Simulation summary

DFT (r2SCAN) gives intermetallic PdCu$_7$Zn$_4$ (P-1) a mean Bader charge on palladium atoms of -0.53 e, a mean Bader charge on copper atoms of -0.04 e and a mean Bader charge on zinc atoms of 0.21 e.
DFT (r2SCAN) predicts that Pd$_3$B (palladium boride) (Imm2) has a mean Bader charge on palladium atoms of -0.11 e and a mean Bader charge on boron atoms of 0.34 e.
r2SCAN+rVV10 predicts that MgInCl$_3$ (magnesium indium chloride) (Pnma) has a mean Bader charge on magnesium atoms of 1.74 e, a mean Bader charge on indium atoms of 0.81 e and a mean Bader charge on chlorine atoms of -0.85 e.
DFT (r2SCAN) gives intermetallic Gd$_2$Ir$_2$Cu (Immm) a mean Bader charge on gadolinium atoms of 1.51 e, a mean Bader charge on iridium atoms of -1.43 e and a mean Bader charge on copper atoms of -0.16 e.